DFT results

Cu3Ge (Pm-3m) was studied in DFT (LDA), where its N(E) within ~0.2 eV of EF equals 0.309 states/eV per atom and its average Fermi velocity equals 10.23 10⁵ m/s.

Within DFT (r2SCAN), AgAuPdSn(11-20) surface (P3m1) (7.7 Å thick layer) is found to have a vacuum work function of 4.39 eV.

Within MS-PBEl, the (11-20) surface of KPtO6I (P312) (5.2 Å film) is found to have an electron affinity (EA) of 4.52 eV.

GaI2 (C2) was studied in PBEsol+SOC, where its calculated largest energy gap near the Fermi level equals 2.293 eV and its calculated HOMO-LUMO energy gap ΔEHL equals 2.293 eV.

Within HISS, Sr3BeN2O(110) surface (P4/mmm) (13.2 Å thick layer) is found to have an electron affinity (EA) of 1.35 eV.

Within AM05, HfPt7 (Fmmm) is found to have a N(E) within ~0.4 eV of EF of 0.847 states/eV per atom.

Within DFT (LDA), SrCuAs(11-20) surface (P-6m2) (4.2 Å thick layer) (remark: doubtful: it includes the strain energy of another functional's geometry) is found to have a surface energy σ of 0.99 J m⁻².

KCaAs(100) surface (P4/nmm) (10.1 Å thick layer) was studied in DFT (PBEsol), where its electron affinity (EA) equals 2.24 eV.

Within DFT (r2SCAN), neutral Pd_i in Rb2PdF3Cl (Amm2) (28-atom supercell) is found to have a largest host-atom relaxation distance of 0.383 Å.

Neutral V_O in LuCu2O4 (I41/a) (28-atom host supercell, chemical potentials taken from the elemental phases) was studied in DFT (r2SCAN), where its ΔEf equals 2.36 eV.

Nb2Co7(001) surface (C2/m) (17.5 Å thick layer) was studied in HSE03 (remark: doubtful: it includes the strain energy of another functional's geometry), where its surface energy σ equals 2.23 J m⁻².

BaSrSn2O4 (Pmm2) was studied in DFT (LDA), where its V/N equals 21.0 A^3/atom.

Within DFT (PBEsol), Al substituting for In in La3RhIn3Si2 (P31m) (1 in 9) is found to have a N(E) within ~0.4 eV of EF of 0.465 states/eV per atom.

The (100) surface of Cd2SeTe (P4/nmm) (4.2 Å film) was studied in PET-OMat-S (machine-learned potential), where its surface energy σ equals 0.18 J m⁻².

Y4FeZn3 (P4/mmm) was studied in DFT (PBEsol), where its N(E) within ~0.4 eV of EF equals 1.032 states/eV per atom, its spin polarisation in the vicinity of the Fermi level equals -26.97 % and its highest spin magnetic moment among all atomic sites equals 1.597 Bohr magnetons.

SrHN (I4mm) was studied in DFT (r2SCAN), where its ΔEf equals -0.80 eV atom⁻¹.

CaMgYZn(110) surface (P4mm) (5.0 Å thick layer) was studied in DFT (r2SCAN), where its surface energy σ equals 0.81 J m⁻².

LaY5N6 (C2/m) was studied in TASK (remark: doubtful), where its conduction-band effective mass equals 0.27 m_0.

Within r²SCAN+D3(BJ), ZnInPS(11-20) surface (R3m) (4.0 Å thick layer) is found to have a calculated direct gap Eg,dir of 2.586 eV.

Ca7Pd2Au2 (Imm2) was studied in DFT (PBEsol), where its ΔEf equals -0.58 eV atom⁻¹.

Te_Sb (site 3 of 3) in Ga6AlAsSb6 (Imm2) (1/12 substitution) was studied in DFT (r2SCAN), where its lattice parameter along the a axis equals 4.312 Å, its lattice parameter b equals 30.24 Å, its unit-cell edge length c equals 6.090 Å, its average distance from the dopant site to its 4 nearest neighbors equals 2.760 Å and its atomic volume change ΔΩ/Ω0 equals 1.527 %.

A (100)-oriented film of BaSrAu4 (thickness ≈ 7 Å, indexed as {11-20} in the underlying hexagonal cell, Ag substituted for the outermost Au) was studied in hybrid DFT (HSE06), where its vacuum work function equals 3.18 eV.

Within DFT (r2SCAN), neutral V_Sr in Sr2PtZn3Ga4 (P-4m2) (30-atom host supercell, chemical potentials taken from the elemental phases) is found to have a ΔEf of 3.36 eV.

GdGa2 (P6/mmm) was studied in DFT (PBEsol), where its calculated bandgap energy equals 0.00 eV.